Calculated properties

rock-salt Al0.67Sc0.33N doped with 33.3 at.% Ga (cation basis), stress-free, one quasi-random Sc16Al16Ga16N48 cell | r²SCAN | a-axis lattice constant: 4.272 Å
layered hexagonal (held flat) GaN with Li on 4.17% of the cation sites and Zr on 8.33% of the cation sites, stress-free, one quasi-random Ga42Zr4Li2N48 cell | r²SCAN (remark: not checked against measurements) | a-axis lattice constant: 3.346 Å | lattice constant c: 4.725 Å